Computed values

RuNiMg4La2 in Amm2, orthorhombic | r2SCAN meta-GGA | per-atom electron population of the occupied Ru(4d) states: 7.8 | normalized first moment of the occupied Ru 4d projected density of states about EF: -1.67 eV
Rb2NaTmCl6 in Fm-3m | r²SCAN+rVV10 | per-atom electron population of the occupied Rb(4p) states: 6.0 | Rb 4p-band center vs. VBM (occupied states): -8.68 eV | per-atom electron population of the occupied Tm(5d) states: 1.8 | per-atom electron population of the occupied Cl(3p) states: 5.6 | Cl 3p-band center vs. VBM (occupied states): -1.11 eV
Rh6Ca3As5 in Pmmn, orthorhombic | r2SCAN meta-GGA | per-atom electron population of the occupied Rh(4d) states: 8.4 | normalized first moment of the occupied Rh 4d projected density of states about EF: -2.96 eV | per-atom electron population of the occupied As(4s) states: 1.6 | normalized first moment of the occupied As 4s projected density of states about EF: -12.12 eV | per-atom electron population of the occupied As(4p) states: 3.7 | normalized first moment of the occupied As 4p projected density of states about EF: -4.41 eV
W4GaS8 in F-43m, cubic | r2SCAN meta-GGA | per-atom electron population of the occupied Ga(4s) states: 1.0 | normalized first moment of the occupied Ga 4s projected density of states about EF: -9.09 eV | per-atom electron population of the occupied Ga(4p) states: 1.7 | per-atom electron population of the occupied W(5d) states: 4.9 | normalized first moment of the occupied W 5d projected density of states about EF: -3.26 eV | per-atom electron population of the occupied S(3p) states: 4.4
Rh2ZrGa in I4/mmm | r2SCAN meta-GGA | per-atom electron population of the occupied Ga(4p) states: 2.3 | normalized first moment of the occupied Ga 4p projected density of states about EF: -3.62 eV
Al4Pt4Pd5 in I4/m, tetragonal | r2SCAN meta-GGA | per-atom electron population of the occupied Pd(4d) states: 9.3 | normalized first moment of the occupied Pd 4d projected density of states about EF: -3.36 eV | per-atom electron population of the occupied Pt(5d) states: 9.1 | normalized first moment of the occupied Pt 5d projected density of states about EF: -3.41 eV | per-atom electron population of the occupied Al(3p) states: 2.1 | normalized first moment of the occupied Al 3p projected density of states about EF: -4.43 eV
manganese(II) fluorosulfate in P-3, trigonal | r²SCAN+U+rVV10 | per-atom electron population of the occupied F(2p) states: 5.4 | F 2p-band center vs. VBM (occupied states): -5.92 eV
LaInAs2O8 in I-4, tetragonal | r2SCAN meta-GGA | per-atom electron population of the occupied In(5p) states: 0.7 | In 5p-band center vs. VBM (occupied states): -3.80 eV | per-atom electron population of the occupied As(4s) states: 0.6 | As 4s-band center vs. VBM (occupied states): -8.25 eV | per-atom electron population of the occupied As(4p) states: 1.2 | As 4p-band center vs. VBM (occupied states): -4.63 eV
Fe4ScSb12 in Im-3, cubic | r2SCAN meta-GGA | per-atom electron population of the occupied Sc(3d) states: 1.8 | normalized first moment of the occupied Sc 3d projected density of states about EF: -1.93 eV | per-atom electron population of the occupied Fe(3d) states: 7.0 | normalized first moment of the occupied Fe 3d projected density of states about EF: -1.92 eV | per-atom electron population of the occupied Sb(5s) states: 1.7 | normalized first moment of the occupied Sb 5s projected density of states about EF: -9.43 eV
copper(I) hexafluoroarsenate in C2/m, monoclinic | r2SCAN meta-GGA | per-atom electron population of the occupied Cu(3d) states: 9.7 | Cu 3d-band center vs. VBM (occupied states): -0.52 eV | per-atom electron population of the occupied As(4s) states: 0.8 | As 4s-band center vs. VBM (occupied states): -12.50 eV | per-atom electron population of the occupied As(4p) states: 0.9 | As 4p-band center vs. VBM (occupied states): -9.59 eV
TcC5O5Br in Pnma, orthorhombic | r²SCAN+rVV10 | per-atom electron population of the occupied Tc(4d) states: 6.0 | Tc 4d-band center vs. VBM (occupied states): -2.75 eV | per-atom electron population of the occupied C(2p) states: 2.1 | C 2p-band center vs. VBM (occupied states): -6.09 eV | per-atom electron population of the occupied O(2p) states: 4.3 | O 2p-band center vs. VBM (occupied states): -6.54 eV
Tl2CsF3 in Pmc21, orthorhombic | r²SCAN+rVV10 | per-atom electron population of the occupied Cs(5p) states: 5.9 | Cs 5p-band center vs. VBM (occupied states): -6.44 eV | per-atom electron population of the occupied Tl(6s) states: 1.7 | Tl 6s-band center vs. VBM (occupied states): -3.15 eV | per-atom electron population of the occupied Tl(6p) states: 0.7 | Tl 6p-band center vs. VBM (occupied states): -2.93 eV